Simulation summary

PBEsol run on polar orthorhombic (Pca21) Hf0.5Zr0.5O2 with uncompensated vacancies on 1.56% of the O sites, clamped to the polar phase's (111) plane at 0% biaxial strain, in its own lowest orientation, one quasi-random Hf16Zr16O63 cell (remark: not checked against measurements) finished: energy relative to the polar orthorhombic Pca2_1 film = 0.0 meV per formula unit
DLPNO-CCSD(T)/CBS//B3LYP-D4 plus ωB97M-V/SMD solvation run on Si nitride Si-N scission by H3PO4 (SiF3-N(SiH3)2 cluster, aqueous phase), no extra explicit H2O, [etchant] = 1 M, associative mechanism (remark: this method missed its lab check) finished: free energy of the product complex with respect to the isolated reactants at 25 °C = 4.1 kJ mol⁻¹
r2SCAN+rVV10 run on α-cristobalite SiO2(101) with 4.9 single silanols per nm², reaction O-SiMe2Cl* + NH3 → O-SiMe2(NH2)* + HCl (co-reactant's ligand exchange; following O-H* + SiMe2Cl2 → O-SiMe2Cl* + HCl; the grafted Si is bonded to one O of the surface), 1.63 nm² cell finished: shift in the cell's dipole toward the vacuum after the step and purge of any gaseous product, referenced to the pre-step surface = 0.11 e Å
r2SCAN+rVV10 run on Si2H6/Si0.5Ge0.5(100) with OH bonded to the dimer Si and H bonded to the dimer Ge, alternating from side to side along the row, undissociated, 0.82 molecules/nm² (remark: one random arrangement of the alloy; at best metastable, as a reacted form is lower in r2SCAN+rVV10; some Bader basins are ill defined) finished: total Bader charge summed over the adsorbate atoms, net of nuclear charge = 0.00 e